First-principles data

At the GFN1-xTB (tight binding) level, B2NP [P3m1] (-1.5% biaxial strain in the (11-20) plane) shows a total energy per atom referenced to zero strain of 7.566 meV/atom and a ⟨σ_∥⟩ (tension positive) of -9.252 GPa.